crystal & space group & system & method & remark & result \\
\hline
unsupported 8-cation-layer (001) slab cleaved from ferroelectric o-HfO$_2$ (Pca21) & - & 1 O²⁻ relocated to the positive face from the negative face for every 52 Å², 1 by 2 surface cell, polar direction parallel to c & r2SCAN+rVV10 & the same calculation in HSE06 missed its lab check; the k-mesh can miss a band edge & ionisation energy (from the bulk band edge, polarization's positive face) 7.67 eV; ionisation energy (from the bulk band edge, polarization's negative face) 7.67 eV \\
AlSb & - & Ni replacing Al, μ$_i$ = μ$_i$(pure element) for every species & hybrid DFT (HSE06) & a hybrid suits this metal reservoir poorly; not checked against measurements & formation energy with Fermi level in mid gap 1.04 eV; most stable charge with Fermi level in mid gap -1 e; formation energy with Fermi level at valence band top (charge 0) 1.54 eV; formation energy with Fermi level at valence band top (charge -1) 1.92 eV; formation energy with Fermi level at valence band top (charge -2) 3.12 eV \\
gas-phase reaction SiCl4 + HF → SiFCl3 + HCl & - & - & ωB97M-V//PBE0-D3(BJ) & - & reaction enthalpy at 298 K -51.3 kJ/mol; Gibbs energy of reaction at 298 K and 1 bar -55 kJ/mol; Gibbs energy of reaction at 500 K and 1 bar -58 kJ/mol; Gibbs energy of reaction at 700 K and 1 bar -60 kJ/mol \\
gas-phase dissociation Hf(NH2)3(NMe2) → Hf(NH2)3 + NMe2 & - & - & B2GP-PLYP-D3(BJ)//ωB97X-D3(BJ) & not checked against measurements & bond dissociation energy at 0 K 4.14 eV \\
ferroelectric orthorhombic O$_2$Zr & - & Ti interstitial defect & DD-RSH-CAM & a lower state may be missing; this method missed its lab check on levels & zero phonon line (hole capture at charge +3) 3.36 eV; relaxation energy (hole capture at charge +3) 1.39 eV; mean phonon energy (hole capture at charge +3) 69 meV; lower bound on the Huang Rhys factor (hole capture at charge +3) 20.1; classical barrier to nonradiative capture (hole capture at charge +3) 0.70 eV; emission peak if radiative (hole capture at charge +3) 1.97 eV \\
diamond cubic Si & Fd-3m & vacancy of Si next to interstitial Cl, in its lowest form at each charge & DD-r2SCAN & the spin is unsure & relaxation volume (charge +1, Fermi level at the valence band top) 11.0 Å³; relaxation volume (charge +1, Fermi level at the conduction band bottom) 8.2 Å³; slope of the formation energy with tensile biaxial strain in the (001) plane (charge +1, Fermi level at the valence band top, minimum over orientations) -114 meV/%; slope of the formation energy with tensile biaxial strain in the (001) plane (charge +1, Fermi level at the valence band top, maximum over orientations) -29 meV/%; slope of the formation energy with tensile strain under uniaxial stress along [110] (charge +1, Fermi level at the valence band top, minimum over orientations) -53 meV/%; slope of the formation energy with tensile strain under uniaxial stress along [110] (charge +1, Fermi level at the valence band top, maximum over orientations) 12 meV/% \\
ligand-exchange reaction Ir(acac)(CO)$_2$ + SiCl$_4$ → IrCl(CO)$_2$ + SiCl$_3$OC(CH$_3$)(CHC(CH$_3$)(O)) in the gas phase & - & acac: acetylacetonate & ωB97X-D3(BJ) & - & transition-state entropy at 298 K and 1 bar (relative to the separated reactants, singlet path, step 2 of 2) -194.2 J/(mol K); zero-point contribution to the transition-state enthalpy (relative to the separated reactants, singlet path, step 2 of 2) 3.2 kJ/mol \\
a-In–Ga–Zn–O with cation ratio In:Ga:Zn = 4:1:1 & - & In atom (bonded to 5 O at 2.05 to 2.31 Å), quenched, defect-free, sample ID 1 & HSE06 on r2SCAN geometries & such values missed their lab check, which had only other elements; a learned potential made the glass & quadrupole coupling C_Q of ¹¹⁵In 241 MHz \\
zircon (O$_4$SiZr) & - & H interstitial defect, most stable configuration of each charge state & DD-r2SCAN & not checked against measurements & relaxation volume (charge +1, Fermi level at the valence band top) 1.9 Å³; relaxation volume (charge +1, Fermi level at the conduction band bottom) 6.2 Å³; slope of the formation energy with tensile biaxial strain in the (001) plane (charge +1, Fermi level at the valence band top) -43 meV/%; slope of the formation energy with tensile strain under uniaxial stress along [100] (charge +1, Fermi level at the valence band top, minimum over orientations) -53 meV/%; slope of the formation energy with tensile strain under uniaxial stress along [100] (charge +1, Fermi level at the valence band top, maximum over orientations) 12 meV/% \\
reaction Al(CH3CH(CH2)CH3)3* + TiCpCl3* → Al(CH3CH(CH2)CH3)3Cl* + TiCpCl2* on Al-terminated γ-TiAl(110) & - & - & harmonic transition-state theory on optB88-vdW//rev-vdW-DF2 & the same calculation in rev-vdW-DF2 missed its lab check on barriers; the program warned about an electronic state; a lower minimum lies just before the saddle; only an estimate, as no saddle converged & log10 of the forward rate constant in s⁻¹ (200 °C, per site at unit coverages) 7.2; log10 of the forward rate constant in s⁻¹ (300 °C, per site at unit coverages) 7.8; log10 of the forward rate constant in s⁻¹ (400 °C, per site at unit coverages) 8.3 \\
BSi$_2$Ti$_6$ & P$\bar{6}$2m & relaxed using the r2SCAN functional & r2SCAN + Boltzmann transport with a constant mean free path & this method missed its lab check; so anisotropic that a polycrystal's value can lie far from the mean & apparent carrier density from the size of the mean Hall coefficient at 295 K 1.39 ×10²² cm⁻³ \\
ethylenediamine-promoted Ge–Si bond hydrolysis of the SiGe cluster model GeH$_2$(SiH$_3$)-SiH$_3$ in water & - & microsolvated by 3 additional H2O, c(etchant) = 1 mol/L, direct path without an adduct & LC-ωPBE-D3(BJ)/SMD//B3LYP-D4 & this method missed its lab check & Gibbs energy of the reactant complex relative to the separated reactants (25 °C) 19.3 kJ/mol; Gibbs energy of the intermediate relative to the separated reactants (with the bond broken and a new group on the center, 25 °C) 138.9 kJ/mol; Gibbs energy of the second transition state relative to the separated reactants (H transfer, 25 °C) 141.3 kJ/mol; Gibbs energy of the product complex relative to the separated reactants (25 °C) 38.2 kJ/mol \\
a-Si$_3$N$_4$ with 4.3 NH$_2$/nm² and 4.3 NH/nm² & - & reaction [C2H3O2]* + MoF6 → F* + [C2H3O2]MoF5 at a full inhibitor layer of acetic acid (bound by AcOH + NH2* → C2H3O2* + NH3; 4.3 per nm²), less one molecule per cell,, 1.16 nm² supercell & r2SCAN+rVV10 & not checked against measurements; its edge-sharing tetrahedra may be unusually reactive; one patch of a glass that a learned potential made; the slab has a lower form & reaction energy (from the separated reactants to the separated products) -0.21 eV \\
wurtzite Al0.67Sc0.33N with Mg on 4.17% of the cation sites and Ti on 4.17% of the cation sites & - & stress-free, one quasi-random Al28Sc16Ti2Mg2N48 cell, single domain & DFT (r2SCAN) & the same calculation in r2SCAN+rVV10 missed its lab check & piezoelectric constant d33 25.8 pm/V; piezoelectric constant d31 -9.1 pm/V; piezoelectric constant d15 -2.1 pm/V; piezoelectric constant d33,f of a clamped film (along c) 13.39 pm/V \\
cyclo[CCHCHCHCH]* → CHCHCHCHC* on W(110) & - & - & RPBE//rev-vdW-DF2 & - & activation barrier from the adsorbed reactant 0.42 eV \\
a single Mo adatom on Cu(100) with a quarter monolayer of I & - & - & r2SCAN+rVV10 & the added element's arrangement is assumed & distance to the nearest Cu atom (at its lowest site) 2.73 Å; height above the clean surface's outermost atom (at its lowest site) -0.01 Å; Bader charge (at its lowest site) 0.87 e; magnitude of its Hirshfeld spin moment (at its lowest site) 2.71 μB \\